First-principles data

When KLiPbSe2 in C2/m is calculated with r2SCAN+rVV10, the number of electrons in occupied 3p states per K atom is 6.0, the K 3p-band center vs. VBM (occupied states) is -13.57 eV, the number of electrons in occupied 6s states per Pb atom is 1.9, the Pb 6s-band center vs. VBM (occupied states) is -7.10 eV, the number of electrons in occupied 6p states per Pb atom is 1.7 and the number of electrons in occupied 4p states per Se atom is 5.0.